When an O vacancy close to the interface between SiO2 and the underlying Si3N4 (within a-SiO2, 2.6 Å beyond interface 2, first shell of 2 Si) is calculated with r2SCAN meta-GGA (remark: one site in one model; not converged with the cell's size; the same calculation in HSE06 missed its lab check), the thermodynamic charge-state transition energy (+2/0) measured from the valence band top of amorphous Si3N4 is 0.05 eV.